First-principles data

We ran RPBE//rev-vdW-DF2 on cyclo[C(C(CH2)2)CH(O)CHC(CH)CHCH]_ad → cyclo[C(C(CH2)2)CH(O)CHC(C)CHCH]_ad + H_ad on the (0001) surface of Ru and found that its forward activation barrier from the adsorbed reactant is 0.37 eV.

We ran optB88-vdW//rev-vdW-DF2 on the reaction MoOCl4* → MoOCl3* + Cl* on Mo(321) precovered with 10.8 O per nm² (1.11 nm² cell) (remark: the same calculation in rev-vdW-DF2 missed its lab check on clean surfaces' barriers; the layer rearranges into a higher form than its reference, and a lower one may exist; it may split as it lands; the barrier may be too high, as the path starts above the reactants' lowest state) and found that its forward activation barrier from the adsorbed reactant is 0.89 eV.

We ran RPBE//rev-vdW-DF2 on the reaction Rh(EtCp)(cod)* → Rh(cyclo[CH2CH2CHCHCH2CHCHCH])(EtCp)* + H* on Rh(111) (cod: 1,5-cyclooctadiene) (remark: the reactant is unbound in this method, so this means little) and found that its forward activation barrier from the adsorbed reactant is 0.82 eV.

When detachment of the C(CHCH3)CHCHCHCH ring from Ir(cyclo[C(CHCH3)CHCHCHCH])* on Ir(111), with both the ring and Ir remaining adsorbed is calculated with RPBE//rev-vdW-DF2, the forward activation barrier from the adsorbed reactant is 1.71 eV.

We ran optB88-vdW//rev-vdW-DF2 on dissociation of adsorbed CHNH into CNH* and H* on Al-terminated RuAl(100) (remark: the same calculation in rev-vdW-DF2 missed its lab check) and found that its forward activation barrier from the adsorbed reactant is 1.10 eV.